| formula | space group | case | functional | result |
|---|---|---|---|---|
| CGe | P2/m | two-dimensional (2D) nanosheet, 3 layers | HSE06+D3(BJ) | theoretical lowest direct band-gap energy E$_{dir}$ 1.282 eV |
| cubic Nb$_3$Sn | - | substitutional silver on the tin site (AgSn), 1 in 8 | hybrid DFT (HSE06) | density of states N(E) averaged over approximately E$_F$ ± 0.4 eV 0.902 states/eV per atom |